YScH2O2 (I-42d)
functional: r2SCAN
mass density: 4.23 g/cc
formation energy ΔEcp relative to the most competing phases: 52 meV/atom
E_coh: 5.50 eV/atom

Ga2GeO5 (Pbcm)
functional: r2SCAN
mass density: 4.90 g/cc
formation energy ΔEcp relative to the most competing phases: 31 meV/atom
E_coh: 4.93 eV/atom
observed: Ga2GeO5 (Pnnm): density 4.98 g/cm³

As2Pt2Sr (I4/mmm)
functional: r2SCAN
mass density: 10.13 g/cc
formation energy ΔEcp relative to the most competing phases: 178 meV/atom
E_coh: 4.52 eV/atom
electronic density of states at the Fermi level N(EF): 0.39 per eV per atom

Cd2HgMg3Sb12 (C2)
functional: r²SCAN+rVV10
mass density: 5.82 g/cc
formation energy ΔEcp relative to the most competing phases: 44 meV/atom
E_coh: 2.47 eV/atom

La3Mg (Pm-3m)
functional: r2SCAN
mass density: 5.41 g/cc
formation energy ΔEcp relative to the most competing phases: 28 meV/atom
E_coh: 3.41 eV/atom
electronic density of states at the Fermi level N(EF): 1.22 per eV per atom

Co4HfTa (F-43m)
functional: r2SCAN
mass density: 12.48 g/cc
formation energy ΔEcp relative to the most competing phases: 78 meV/atom
E_coh: 5.69 eV/atom
electronic density of states at the Fermi level N(EF): 0.80 per eV per atom

Ti2NbHgB4 (P-6m2)
functional: PBEsol
mass density: 8.02 g/cc
formation energy ΔEcp relative to the most competing phases: 59 meV/atom
electronic density of states at the Fermi level N(EF): 0.35 per eV per atom

Pt4Sb3Sc4Te (P-43m)
functional: r2SCAN
mass density: 9.29 g/cc
formation energy ΔEcp relative to the most competing phases: 100 meV/atom
E_coh: 5.27 eV/atom
electronic density of states at the Fermi level N(EF): 0.52 per eV per atom

C3N2Nb2Ti3 (R3m)
functional: r2SCAN
mass density: 6.34 g/cc
formation energy ΔEcp relative to the most competing phases: 6 meV/atom
E_coh: 7.18 eV/atom
electronic density of states at the Fermi level N(EF): 0.13 per eV per atom

ClH2O6P2Rb2Sc (P-3m1)
functional: r2SCAN
mass density: 2.84 g/cc
formation energy ΔEcp relative to the most competing phases: 25 meV/atom
E_coh: 4.82 eV/atom

BaN3Zr2 (P-3m1)
functional: r2SCAN
mass density: 6.88 g/cc
formation energy ΔEcp relative to the most competing phases: 58 meV/atom
E_coh: 6.25 eV/atom
electronic density of states at the Fermi level N(EF): 0.22 per eV per atom

Ba2Ta3Nb12O32 (R3)
functional: r2SCAN
mass density: 6.49 g/cc
E_coh: 6.93 eV/atom
electronic density of states at the Fermi level N(EF): 0.232 per eV per atom